PBEsol predicts that WVSn2S8 (space group C2/m, monoclinic) (-0.75% [010] uniaxial strain) has a volume of 21.6 Å³/atom. PBEsol predicts that Ge2Sb2SeTe4 (space group Cm, monoclinic) ((010) biaxial strain, ε = -4.5%) has a volume of 26.8 Å³/atom. PBEsol predicts that Ge8SSe3Te4 (space group C2/m, monoclinic) has a mean distance from the Ge site to its 6 nearest neighbours of 2.855 Å. MACE-MPA-0 (machine-learned potential) predicts that Sb2GaP3 (space group P-6m2, hexagonal) has a formation energy of 0.20 eV/atom.